First-principles data

Task: estimate the PBE result for CuGaO2 [Cmmm] (remark: doubtful).
Answer: density of states within about 0.2 eV of the Fermi level 0.267 states/eV per atom